DFT results

r²SCAN+rVV10 gives a shorted capacitor of tetragonal (P4mm) PbZr0.5Ti0.5O3 (001) between LaO-ended LaNiO3(001) electrodes (17 cation planes thick, ending in (Zr,Ti)O2, ordered alloy, cubic perovskite LaNiO3 strained to fit the film, abrupt single-domain model) (remark: this method missed its lab check; the electrode is strained by up to 5.1%; sensitive to spin; carriers spilled into the film in r2SCAN+rVV10, so barriers and fields reflect a pinned band edge, not the interface; includes any change in the interface's bonding) a change in the electron barrier on polarization switching (pointing away from the electrode minus toward it) of 1.93 eV and an effective screening length of 0.130 Å. r²SCAN+rVV10 predicts that an orthorhombic (Pca2_1) HfO$_2$(111) ferroelectric capacitor with Ru(0001) electrodes at zero bias (6 cation planes thick, hcp Ru strained to fit the film, abrupt single-domain model, polarization counted from cubic fluorite, with 1/2 O removed and 1/2 N added for each outermost cation at its top interface, at the bottom electrode) (remark: this method missed its lab check; includes any change in the interface's bonding) has a change in the electron barrier on polarization switching (pointing away from the electrode minus toward it) of -0.30 eV and an effective screening length of -0.040 Å. RPBE on r²SCAN+rVV10 geometries predicts that a metal-ferroelectric-metal stack of (001)-oriented P4mm PbZr$_{0.5}$Ti$_{0.5}$O$_3$ and V(001) electrodes at zero bias (16 cation planes thick, ending in (Zr,Ti)O2 below and PbO above, ordered alloy, bcc V strained to fit the film, single domain, at the bottom electrode) (remark: the same calculation in r2SCAN+rVV10 missed its lab check; the electrode is strained by up to 5.3%; a band edge is near the Fermi level in r2SCAN+rVV10, so carriers may spill into the film; an interface reacted; carriers spilled into the film in r2SCAN+rVV10, so barriers and fields reflect a pinned band edge, not the interface; includes any change in the interface's bonding) has a change in the electron barrier on polarization switching (pointing away from the electrode minus toward it) of 0.41 eV. RPBE on r²SCAN+rVV10 geometries gives an orthorhombic (Pca2_1) Hf$_{0.5}$Zr$_{0.5}$O$_2$(111) ferroelectric capacitor with Ru(0001) electrodes at zero bias (6 cation planes thick, ordered alloy, hcp Ru strained to fit the film, abrupt single-domain model, polarization counted from cubic fluorite, with W in place of the metal of the electrode's first plane at its top interface, at the bottom electrode) (remark: the same calculation in r2SCAN+rVV10 missed its lab check; includes any change in the interface's bonding) a change in the electron barrier on polarization switching (pointing away from the electrode minus toward it) of -0.26 eV. TASK on r²SCAN+rVV10 geometries predicts that a short-circuited capacitor of tetragonal P4mm PbZr$_{0.5}$Ti$_{0.5}$O$_3$(001) with Ir-terminated IrAl(001) electrodes (16 cation planes thick, ending in (Zr,Ti)O2 below and PbO above, ordered alloy, CsCl-type IrAl strained to fit the film, abrupt single-domain model, at the top electrode) (remark: the same calculation in r2SCAN+rVV10 missed its lab check; the electrode is strained by up to 5.7%; sensitive to the k-mesh; carriers spilled into the film in r2SCAN+rVV10, so barriers and fields reflect a pinned band edge, not the interface; includes any change in the interface's bonding) has a change in the electron barrier on polarization switching (pointing away from the electrode minus toward it) of 0.07 eV. r²SCAN+rVV10 gives a shorted capacitor of polar (Pca21) HfO2 (001) between Pd(111) electrodes (8 cation planes thick, fcc Pd strained to fit the film, abrupt single-domain model, polarization counted from cubic fluorite) (remark: this method missed its lab check; the electrode is strained by up to 5.3%; an electrode reconstructed; includes any change in the interface's bonding) a change in the electron barrier on polarization switching (pointing away from the electrode minus toward it) of -0.75 eV and an effective screening length of -0.053 Å. r²SCAN+rVV10 gives an orthorhombic (Pca2_1) Hf$_{0.5}$Zr$_{0.5}$O$_2$(001) ferroelectric capacitor with W(110) electrodes at zero bias (8 cation planes thick, ordered alloy, bcc W strained to fit the film, abrupt single-domain model, polarization counted from cubic fluorite, with 1/2 O removed and 1/2 F added for each outermost cation at its top interface, at the bottom electrode) (remark: this method missed its lab check; includes any change in the interface's bonding) a change in the electron barrier on polarization switching (pointing away from the electrode minus toward it) of -0.46 eV and an effective screening length of -0.033 Å. LDA on r²SCAN+rVV10 geometries gives a slab of Pca2_1 Hf$_{0.5}$Zr$_{0.5}$O$_2$(001) in contact on both sides with the Si face of short-circuited CoSi$_2$(001) electrodes (8 cation planes thick, ordered alloy, fluorite-type CoSi2 strained to fit the film, abrupt single-domain model, polarization counted from cubic fluorite, with 1/2 O removed for each outermost cation at its top interface, at the top electrode) (remark: the same calculation in r2SCAN+rVV10 missed its lab check; the electrode is strained by up to 5.1%; includes any change in the interface's bonding) a change in the electron barrier on polarization switching (pointing away from the electrode minus toward it) of 0.38 eV. r²SCAN+rVV10 gives a metal-ferroelectric-metal stack of (001)-oriented P4mm PbZr$_{0.5}$Ti$_{0.5}$O$_3$ and Rh(001) electrodes at zero bias (16 cation planes thick, ending in (Zr,Ti)O2 below and PbO above, ordered alloy, fcc Rh strained to fit the film, single domain, at the bottom electrode) (remark: this method missed its lab check; the electrode is strained by up to 6.0%; an interface reacted; includes any change in the interface's bonding) a change in the electron barrier on polarization switching (pointing away from the electrode minus toward it) of 0.75 eV and an effective screening length of 0.040 Å. spin-polarized r²SCAN+rVV10 on geometries relaxed without spin gives (001)-oriented polar orthorhombic Hf$_{0.5}$Zr$_{0.5}$O$_2$ (space group Pca2_1) between short-circuited titanium-terminated TiN(111) electrodes (8 cation planes thick, ordered alloy, rock-salt TiN strained to fit the film, abrupt single-domain model, polarization counted from cubic fluorite, with Nb in place of all the outermost cations and 1/2 O added for each outermost cation at its top interface, at the top electrode) (remark: the same calculation in r2SCAN+rVV10 missed its lab check; includes any change in the interface's bonding) a change in the electron barrier on polarization switching (pointing away from the electrode minus toward it) of 0.32 eV. PBEsol with a finer k-mesh on r²SCAN+rVV10 geometries predicts that a shorted capacitor of polar (Pca21) Hf0.5Zr0.5O2 (001) between Mo(110) electrodes (8 cation planes thick, ordered alloy, bcc Mo strained to fit the film, abrupt single-domain model, polarization counted from cubic fluorite, with Zn in place of all the outermost cations and 1 O removed for each outermost cation at its top interface, at the bottom electrode) (remark: the same calculation in r2SCAN+rVV10 missed its lab check; includes any change in the interface's bonding) has a change in the electron barrier on polarization switching (pointing away from the electrode minus toward it) of 0.26 eV. r²SCAN+rVV10 predicts that a wurtzite Al$_{0.67}$Sc$_{0.33}$N(0001) capacitor with short-circuited Mo(110) electrodes (8 cation planes thick, ordered alloy with zigzag chains of the rarer cation, bcc Mo strained to fit the film, single domain, with Y in place of all the outermost cations at its top interface, at the top electrode) (remark: this method missed its lab check; an interface reacted; carriers spilled into the film in r2SCAN+rVV10, so barriers and fields reflect a pinned band edge, not the interface; includes any change in the interface's bonding) has a change in the electron barrier on polarization switching (pointing away from the electrode minus toward it) of -2.20 eV and an effective screening length of -0.084 Å. r²SCAN+rVV10 gives a wurtzite-phase GaN(0001) capacitor with RuO$_2$-terminated SrRuO$_3$(001) top and bottom electrodes shorted together (8 cation planes, cubic perovskite SrRuO$_3$ adopting the film's in-plane lattice, monodomain film) (remark: this method missed its lab check; an electrode reconstructed; an interface reacted; includes any change in the interface's bonding) a change in the electron barrier on polarization switching (pointing away from the electrode minus toward it) of 1.23 eV and an effective screening length of 0.043 Å. LDA on r²SCAN+rVV10 geometries gives a slab of Pca2_1 Hf$_{0.5}$Zr$_{0.5}$O$_2$(111) in contact on both sides with the (111) surface of short-circuited rhodium electrodes (6 cation planes thick, ordered alloy, fcc Rh strained to fit the film, abrupt single-domain model, polarization counted from cubic fluorite, with 1/2 O removed and 1/2 N added for each outermost cation at its top interface, at the top electrode) (remark: the same calculation in r2SCAN+rVV10 missed its lab check; includes any change in the interface's bonding) a change in the electron barrier on polarization switching (pointing away from the electrode minus toward it) of 0.12 eV. PBEsol with a finer k-mesh on r²SCAN+rVV10 geometries gives a capacitor at V = 0 (film: wurtzite Zn$_{0.67}$Mg$_{0.33}$O (0001), both electrodes: NiSi$_2$ (111) with Si termination) (8 cation monolayers, zigzag cation ordering, C1 (fluorite) NiSi$_2$ electrodes strained to the film's in-plane lattice, abrupt single-domain) (remark: the same calculation in r2SCAN+rVV10 missed its lab check; carriers spilled into the film in r2SCAN+rVV10, so barriers and fields reflect a pinned band edge, not the interface; includes any change in the interface's bonding) a change in the electron barrier on polarization switching (pointing away from the electrode minus toward it) of 0.04 eV. PBEsol with a finer k-mesh on r²SCAN+rVV10 geometries gives a shorted capacitor of wurtzite Al0.86B0.14N (0001) between Mo(111) electrodes (8 cation planes thick, ordered alloy with zigzag chains of the rarer cation, bcc Mo strained to fit the film, abrupt single-domain model) (remark: the same calculation in r2SCAN+rVV10 missed its lab check; includes any change in the interface's bonding) a change in the electron barrier on polarization switching (pointing away from the electrode minus toward it) of 0.70 eV.